Calculated properties

1. VO(AsO4) in P21/c: r²SCAN+rVV10 bulk modulus K 35 GPa
2. ZnHfN2 in P3m1: r²SCAN+rVV10 calculated density 9.44 g cm⁻³, energy relative to competing phases -66 meV atom⁻¹, cohesive energy of the solid 5.72 eV/atom
3. trigonal cesium bismuth vanadium oxide (Cs3BiV2O8) in #164, (01-12)-oriented surface: r2SCAN surface energy per unit area 0.3 J/m²
4. orthorhombic ordered Mg0.25Cd0.75Te in #38: r²SCAN+rVV10 volume 34 A^3/atom